DFT results

formula; symmetry; method; remark; result
hexagonal beryllium oxide (10-10) with a full-Heusler Co2FeGa(100) overlayer; -; r2SCAN+rVV10; -; "smallest cross-interface atomic separation 2.04 Å; interface dipole potential 0.496 eV"
body-centered cubic silver phosphate (110) with a cubic indium arsenide (110) overlayer; -; r2SCAN+rVV10; -; "separation work 0.998 J/m²; smallest cross-interface atomic separation 2.16 Å; interface dipole potential -0.454 eV"
Si1−xGex (x = 0.90625)/Zn0.75Mg0.25S0.5Se0.3125Te0.1875 heterostructure grown on GaAs(110); -; HSE06 with spin–orbit coupling; this method failed a lab check: barrier for electrons; ΔEc (second layer relative to the first layer) 0.130 eV
orthorhombic zinc orthostannate (101) [spinel (111)] with a hexagonal gallium(II) sulfide (0001) overlayer; -; r2SCAN+rVV10; -; "separation work 0.598 J/m²; smallest cross-interface atomic separation 2.23 Å; interface dipole potential -0.641 eV"
α-CaF2(111) with a rhombohedral Bi2Te2Se(0001) overlayer; -; r2SCAN+rVV10; -; "separation work 0.204 J/m²; smallest cross-interface atomic separation 3.19 Å; interface dipole potential 0.113 eV"
orthorhombic AuSn4(010) with a body-centered cubic lithium(110) overlayer, coincidence cell 2; -; r2SCAN+rVV10; -; "separation work 1.58 J/m²; smallest cross-interface atomic separation 2.63 Å; contact potential difference -1.10 eV"
cubic beryllium selenide (110) with a body-centered cubic lithium(110) overlayer; -; r2SCAN+rVV10; this method failed a lab check: work of separation; separation work 0.787 J/m²
cubic zirconium carbide (100) with a monoclinic molybdenum ditelluride (001) overlayer; -; r2SCAN+rVV10; -; "separation work 0.529 J/m²; smallest cross-interface atomic separation 3.10 Å; contact potential difference 0.622 eV"
P42/mnm V8N(100) on R-3m Ba2NF(10-14); -; r2SCAN+rVV10 with HSE06 band edges; this method failed a lab check: a barrier's change between two metals on one substrate; "Ec − EF at the interface 0.173 eV; EF − Ev at the interface 1.67 eV"
cubic nickel monoaluminide (110) on M-GdNbO4(010); -; r2SCAN+rVV10 with HSE06 band edges; "this method failed a lab check: a barrier's change between two metals on one substrate; 4f levels left out"; "Ec − EF at the interface 0.561 eV; EF − Ev at the interface 4.63 eV"
wurtzite-stannite Cu2CdSiS4(010) with a tetragonal titanium trialuminide (101) overlayer; -; r2SCAN+rVV10; this method failed a lab check: work of separation; separation work 1.45 J/m²
monoclinic gallium oxide (100) with a cubic cobalt chromite (100) overlayer; -; r2SCAN+rVV10; -; "separation work 1.08 J/m²; smallest cross-interface atomic separation 1.94 Å; interface dipole potential 0.376 eV"
tetragonal MnPd(110) on orthorhombic SrGd2O4(100); -; r2SCAN+rVV10 with HSE06 band edges; "this method failed a lab check: a barrier's change between two metals on one substrate; 4f levels left out"; "Ec − EF at the interface 2.47 eV; EF − Ev at the interface 2.62 eV"
tetragonal strontium orthotitanate (001) grown on orthorhombic antimony selenide (100); -; r2SCAN+rVV10 with HSE06 band edges; -; "ΔEv (film relative to the substrate) -0.0892 eV; ΔEc (film relative to the substrate) 2.10 eV"
BiGaO3; Pcca; DFT (r2SCAN); -; "modulus of elasticity in shear 44 GPa; Young's modulus 114 GPa"
hexagonal tungsten diselenide (0001) grown on cubic cesium bromide (110); -; r2SCAN+rVV10 with HSE06 band edges; -; "ΔEv (film relative to the substrate) 1.21 eV; ΔEc (film relative to the substrate) -2.94 eV"
Pa-3 PdSb2(100) on Fm-3m RbH(100); -; r2SCAN+rVV10; this method failed a lab check: work of separation; separation work 0.425 J/m²
tetragonal zinc phosphide (001) with a hexagonal tungsten mononitride (10-12) overlayer; -; r2SCAN+rVV10; -; "smallest cross-interface atomic separation 2.36 Å; interface dipole potential -0.225 eV"
L21 Pd2HfAl; -; DFT (r2SCAN); -; mean atomic volume 16 Å3/atom
cubic potassium bromide (110) with an orthorhombic titanium monosilicide (001) overlayer; -; r2SCAN+rVV10; -; "smallest cross-interface atomic separation 2.66 Å; interface dipole potential 1.64 eV"
P63/mmc Er(0001) on Fm-3m Th(111); -; r2SCAN+rVV10; -; "separation work 2.52 J/m²; smallest cross-interface atomic separation 3.50 Å; contact potential difference -0.169 eV"
MoTeS on PtSe2; -; HSE06 with r2SCAN's spin-orbit shift; -; "computed band gap of the bottom layer 1.74 eV; computed band gap of the top layer 1.49 eV"
InxGa1−xAs (x = 0.5)/InxGa1−xAs (x = 0.25) heterostructure grown on In0.5Ga0.5As(001); -; HSE06 with spin–orbit coupling; -; "ΔEc (second layer relative to the first layer) 0.0521 eV; ΔEv (first layer relative to the second layer) -0.0841 eV; computed band gap of the first layer 0.681 eV; computed band gap of the second layer 0.649 eV"
orthorhombic strontium pyrotantalate (010) with a cubic aluminum arsenide (110) overlayer; -; r2SCAN+rVV10; -; "separation work 1.15 J/m²; smallest cross-interface atomic separation 1.90 Å; interface dipole potential 2.02 eV"
hexagonal lead iodide (0001) [4H polytype] with an orthorhombic antimony selenide (100) overlayer; -; r2SCAN+rVV10; -; "separation work 0.171 J/m²; smallest cross-interface atomic separation 3.81 Å; interface dipole potential 0.0578 eV"
AgCdAlTe3; I-42d; DFT (r2SCAN); -; compression modulus 45 GPa
P21/m HfSe3(101) on P31c Si3N4(10-10), fit 2; -; r2SCAN+rVV10; -; "separation work 0.900 J/m²; smallest cross-interface atomic separation 1.93 Å; interface dipole potential 0.216 eV"
I-42d CuGaSe2(110) on Pn-3m SiC2N4(100), fit 2; -; r2SCAN+rVV10; -; "separation work 1.10 J/m²; smallest cross-interface atomic separation 1.85 Å; interface dipole potential -1.83 eV"
P4/nmm LiOH(001) on R-3c TeO3(01-12); -; r2SCAN+rVV10; -; "separation work 0.399 J/m²; smallest cross-interface atomic separation 1.94 Å; interface dipole potential -3.00 eV"
1L-bismuth oxychloride/1L-molybdenum trioxide; -; r2SCAN+rVV10 with HSE06 band edges; this method failed a lab check: barrier for holes; ΔEv (bottom layer relative to the top layer) -1.44 eV
orthorhombic nickel monosilicide (001) on calcium ferrite-type strontium indate (101), coincidence cell 4; -; r2SCAN+rVV10 with HSE06 band edges; this method failed a lab check: a barrier's change between two metals on one substrate; "Ec − EF at the interface -0.110 eV; EF − Ev at the interface 3.60 eV"
P21/m PbTi3O7(100) on P-4m2 Ga2AsP(100) [zincblende (110)]; -; r2SCAN+rVV10 with HSE06 band edges; -; "ΔEv (film relative to the substrate) -1.48 eV; ΔEc (film relative to the substrate) 0.0495 eV"